First-principles data

When BeAl2O4 in Pnma is calculated with DFT-r2SCAN, the highest phonon frequency is 1099 cm-1, the highest longitudinal phonon frequency at gamma is 1099 cm-1, the mean phonon frequency is 540 cm-1, the Debye temperature of the mean phonon frequency is 1035 K, the widest phonon gap is 0 cm-1 and the zero point energy is 100.4 meV/atom. Measurements on it find a Debye temperature of 1072.1 K (olivine, 298 K, from elastic constants, ultrasonic pulse).